First-principles data

Task: estimate the r²SCAN result for In on Si's site next to Pt on Si's site in diamond cubic Si in Fd-3m (charge +1) (remark: such values missed their lab check; one k-point can split like atoms by about 0.3 eV; the frozen core may make Si's shifts 10 to 20% too large).
Answer: initial-state Si 2p binding-energy shift from the perfect crystal (mean over 2 atoms 3.0 Å from the defect's centre, the lower in value of 2 sorts there) 0.56 eV, initial-state Si 2p binding-energy shift from the perfect crystal (one atom 3.0 Å from the defect's centre, the higher in value of 2 sorts there) 0.64 eV, initial-state Si 2p binding-energy shift from the perfect crystal (mean over 3 atoms 3.2 Å from the defect's centre) 0.03 eV, initial-state Si 2p binding-energy shift from the perfect crystal (mean over 5 atoms 4.0 Å from the defect's centre) 0.30 eV, initial-state Si 2p binding-energy shift from the perfect crystal (mean over 3 atoms 4.8 Å from the defect's centre) 0.27 eV and initial-state Si 2p binding-energy shift from the perfect crystal (mean over 3 atoms 4.9 Å from the defect's centre) 0.22 eV